Calculated properties

With r2SCAN+U, we obtain for Sr8V6O19 (C2, No. 5) a square root of the per-axis mean-square displacement (MSD) of Sr at 0 K of 0.040 Å, a square root of the per-axis mean-square displacement (MSD) of V at 0 K of 0.036 Å and a square root of the per-axis mean-square displacement (MSD) of O at 0 K of 0.060 Å.
With r²SCAN, we obtain for Ca2SnO4 (calcium orthostannate) (Pbam, No. 55) a square root of the per-axis mean-square displacement (MSD) of Ca at 0 K of 0.045 Å, a square root of the per-axis mean-square displacement (MSD) of Sn at 0 K of 0.030 Å and a square root of the per-axis mean-square displacement (MSD) of O at 0 K of 0.054 Å.